First-principles data

methylated amorphous SiO2 (a model of SiOCH), with 2.8 Si-CH3 and 1.4 OH per nm², carrying the product of Ru(chd)(CO)3 → Ru(chd)(CO)2* + CO, reaction Ru(chd)(CO)2* + H2 → RuH(CO)2(chd·H)* (and then RuC8H10O2 leaves to the gas), supercell area 1.45 nm², p_gas = 10 Pa | transition-state theory on ωB97M-V//r2SCAN+rVV10 (remark: not checked against measurements; one patch of a glass that a learned potential made; the slab may have a lower form) | base-10 logarithm of the unimolecular rate constant from the adsorbed state in s⁻¹ at 250 °C: 6.1
amorphous Si3N4 with 4.3×10¹⁴ cm⁻² NH2 and 4.3×10¹⁴ cm⁻² NH, reaction N-H* + Ru(tmm)(CO)3 → N-Ru(CO)3(tmm·H)* (Ru(tmm)(CO)3 = tricarbonyl(trimethylenemethane)ruthenium) at a full inhibitor layer of acetylacetone (enol) (bound by Hacac + NH2* → C5H7O2* + NH3; 3.4 per nm²), less one molecule per cell,, supercell area 1.16 nm², p_gas = 10 Pa | transition-state theory on ωB97M-V//r2SCAN+rVV10 (remark: not checked against measurements; its edge-sharing tetrahedra may be unusually reactive; one patch of a glass that a learned potential made; the slab has a lower form; with estimated vibrations) | base-10 logarithm of the unimolecular rate constant from the adsorbed state in s⁻¹ at 250 °C: -15.7